Compound, Space group, Functional, Result
strontium dysprosium rhodium oxide (Sr₃DyRhO₆), R3̄c, r²SCAN, electric field gradient V_zz at Sr 4.44 ×10²¹ V/m²; Sr quadrupolar asymmetry parameter η_Q 0.48; absolute value of the nuclear quadrupole coupling constant of strontium 32.7 MHz; highest nuclear quadrupole resonance frequency of strontium 5.35 MHz; electric field gradient V_zz at Rh 3.13 ×10²¹ V/m²; Rh quadrupolar asymmetry parameter η_Q 0.00
SrMg2PtIn, I4mm, r²SCAN, electric field gradient V_zz at Sr 5.15 ×10²¹ V/m²; Sr quadrupolar asymmetry parameter η_Q 0.00; absolute value of the nuclear quadrupole coupling constant of strontium 38.0 MHz; highest nuclear quadrupole resonance frequency of strontium 6.33 MHz; electric field gradient V_zz at Mg -0.99 ×10²¹ V/m²; Mg quadrupolar asymmetry parameter η_Q 0.93
CFO₃Rb₃, R3̄c, r²SCAN, electric field gradient V_zz at Rb 4.12 ×10²¹ V/m²; Rb quadrupolar asymmetry parameter η_Q 0.92; absolute value of the nuclear quadrupole coupling constant of rubidium 13.3 MHz; highest nuclear quadrupole resonance frequency of rubidium 7.52 MHz; electric field gradient V_zz at C 3.07 ×10²¹ V/m²; C quadrupolar asymmetry parameter η_Q 0.00
H₂NaRbS₂, I4/m, r²SCAN, electric field gradient V_zz at Rb 1.28 ×10²¹ V/m²; Rb quadrupolar asymmetry parameter η_Q 0.00; absolute value of the nuclear quadrupole coupling constant of rubidium 4.14 MHz; highest nuclear quadrupole resonance frequency of rubidium 2.07 MHz; electric field gradient V_zz at Na -0.60 ×10²¹ V/m²; Na quadrupolar asymmetry parameter η_Q 0.00
Ti2IrZn5, Pbam, r²SCAN, electric field gradient V_zz at Ti 2.69 ×10²¹ V/m²; Ti quadrupolar asymmetry parameter η_Q 0.03; absolute value of the nuclear quadrupole coupling constant of titanium 16.1 MHz; highest nuclear quadrupole resonance frequency of titanium 3.44 MHz
Y₂MgZn₆ intermetallic, P3̄m1, r²SCAN, electric field gradient V_zz at Y 0.49 ×10²¹ V/m²; Y quadrupolar asymmetry parameter η_Q 0.00; electric field gradient V_zz at Mg 0.59 ×10²¹ V/m²; Mg quadrupolar asymmetry parameter η_Q 0.00; absolute value of the nuclear quadrupole coupling constant of magnesium 2.85 MHz; highest nuclear quadrupole resonance frequency of magnesium 0.854 MHz
francium zinc phosphide (FrZn₄P₃), P4/mmm, r²SCAN, electric field gradient V_zz at Fr -13.3 ×10²¹ V/m²; Fr quadrupolar asymmetry parameter η_Q 0.00; electric field gradient V_zz at Zn -5.71 ×10²¹ V/m²; Zn quadrupolar asymmetry parameter η_Q 0.49; absolute value of the nuclear quadrupole coupling constant of zinc 16.9 MHz; highest nuclear quadrupole resonance frequency of zinc 4.85 MHz
K4NiP2S8, P-1, r2SCAN+rVV10, electric field gradient V_zz at Ni -18.0 ×10²¹ V/m²; Ni quadrupolar asymmetry parameter η_Q 0.03; absolute value of the nuclear quadrupole coupling constant of nickel 70.6 MHz; highest nuclear quadrupole resonance frequency of nickel 35.3 MHz; electric field gradient V_zz at P -2.09 ×10²¹ V/m²; P quadrupolar asymmetry parameter η_Q 0.91
Fr₃NbS₃Te, R3m, r2SCAN+rVV10, electric field gradient V_zz at Fr -20.6 ×10²¹ V/m²; Fr quadrupolar asymmetry parameter η_Q 0.09; electric field gradient V_zz at Nb 2.70 ×10²¹ V/m²; Nb quadrupolar asymmetry parameter η_Q 0.00; absolute value of the nuclear quadrupole coupling constant of niobium 20.9 MHz; highest nuclear quadrupole resonance frequency of niobium 3.48 MHz
strontium zinc niobium oxide (Sr₂ZnNbO₆), C2/m, r²SCAN, electric field gradient V_zz at Sr -2.11 ×10²¹ V/m²; Sr quadrupolar asymmetry parameter η_Q 0.50; absolute value of the nuclear quadrupole coupling constant of strontium 15.6 MHz; highest nuclear quadrupole resonance frequency of strontium 2.54 MHz; electric field gradient V_zz at Zn -0.26 ×10²¹ V/m²; Zn quadrupolar asymmetry parameter η_Q 0.15
nickel indium arsenide (Ni₃InAs), Pbcm, r²SCAN, electric field gradient V_zz at In -13.1 ×10²¹ V/m²; In quadrupolar asymmetry parameter η_Q 0.28; absolute value of the nuclear quadrupole coupling constant of indium 245 MHz; highest nuclear quadrupole resonance frequency of indium 40.5 MHz; electric field gradient V_zz at As -9.08 ×10²¹ V/m²; As quadrupolar asymmetry parameter η_Q 0.30
SrPt₂Cu₃ intermetallic, P6/mmm, r²SCAN, electric field gradient V_zz at Sr 11.5 ×10²¹ V/m²; Sr quadrupolar asymmetry parameter η_Q 0.00; absolute value of the nuclear quadrupole coupling constant of strontium 84.8 MHz; highest nuclear quadrupole resonance frequency of strontium 14.1 MHz; electric field gradient V_zz at Cu 5.49 ×10²¹ V/m²; Cu quadrupolar asymmetry parameter η_Q 0.11